formula, system, theory, E_mix (reference: In₂SeS and Ga₂SeS sheets of the same type) [meV per atom]
InGa5Se3S3, sheet, RPBE, 9.000